Computed values

Q: What does SCAN give for CaPt2GaPb [P4/nmm]?
A: The formation energy is -0.7 eV per atom.

Q: What does PET-OMat-S (machine-learned potential) give for Zr2Ta2NbRu [C2/m]?
A: The formation energy is -0.2 eV per atom.

Task: estimate the PET-OMat-S (machine-learned potential) result for MgPd5Al2 [I4/mmm].
Answer: formation energy -0.8 eV per atom

Q: What does HISS give for Pt4NiAl2Ge3 [Amm2]?
A: The theoretical band gap is 0.0 eV.

Task: estimate the HSE result for Cu2SiSe3 [P2_1/c] (+0.75% biaxial strain in the (001) plane).
Answer: theoretical minimum vertical band gap 2.063 eV

Q: What does rev-vdW-DF2 give for C12H12Cl4N2Ni [P-1] (on the lattice of C12H12Cl4N2Pd)?
A: The theoretical band gap is 0.6 eV.

Q: What does GGA-PBEsol give for Pd3Ag2Sn [Cmmm]?
A: The average DOS within approximately ±0.2 eV of the Fermi level is 0.279 states/eV per atom, the G_VRH is 50.80 GPa, the isotropic Young's modulus in the Voigt–Reuss–Hill (VRH) scheme is 137.2 GPa, the Hill-averaged Poisson ratio is 0.350, the speed of sound (longitudinal, polycrystalline) is 4.421 km/s and the isotropic aggregate V_S is 2.123 km/s.

Q: What does GGA-PBEsol give for Nb4Al [Fmmm] (+1.5% uniaxial strain along [001], other dimensions held)?
A: The average DOS within approximately ±0.2 eV of the Fermi level is 0.973 states/eV per atom, the strain energy is 2.799 meV per atom and the axial stress under uniaxial loading (tensile positive) is 3.614 GPa.

Task: estimate the PET-OMat-S (machine-learned potential) result for Au3NbS3Se [R3m].
Answer: cell volume per atom 27 Å^3/atom

Q: What does r²SCAN give for Hf3Ta2WN6 [P3m1] (+3% uniaxial strain along [11-20])?
A: The mean transverse strain ε_trans is -0.725 %.

Task: estimate the GGA-PBEsol result for MgYAg2 [P6_3/mmc].
Answer: average DOS within approximately ±0.2 eV of the Fermi level 0.720 states/eV per atom

Task: estimate the SevenNet-0 (machine-learned potential) result for NiIrSn8 [C222].
Answer: min. optical phonon freq. at Γ (imag. as negative) 38.59 cm^-1

Task: estimate the r²SCAN result for Pt2NiCu9 [Cmmm].
Answer: cell volume per atom 12 Å^3/atom

Q: What does MACE-MPA-0 (machine-learned potential) give for SrMnF6 [P312]?
A: The compression modulus is 35 GPa.

Q: What does r²SCAN give for MnFe3Pd3Ni [Pmm2]?
A: The longest Ni bond length in the first coordination shell is 2.740 Å.

Task: estimate the r²SCAN result for wurtzite-derived zinc silicon nitride (+3.6% shear strain between [100] and [010]).
Answer: theoretical band gap 3.9 eV